Calculated properties

r²SCAN+rVV10 predicts that rhombohedral Y3Ag3HfTe8 (R-3m, #166) has a nearest neighbours (Hf–Te) of 2.93 Å, a nearest neighbours (Ag–Te) of 3.02 Å and a nearest neighbours (Y–Te) of 3.07 Å.
r2SCAN gives monoclinic Sr6RhAu2 (P2_1/c, #14) a nearest neighbours (Sr–Rh) of 2.88 Å and a nearest neighbours (Sr–Au) of 3.16 Å.